Formula  Space group  Case  Functional  Remark  ΔE<sub>sub</sub> [eV]
ZnAl<sub>2</sub>O<sub>4</sub> spinel  -  scandium at the zinc position, 1 out of 8  LDA  doubtful: it includes the strain energy of another functional's geometry  -1.29
BaPd2Al  R-3m  Ga substituting for Al, 1 in 8  PBEsol  -  0.11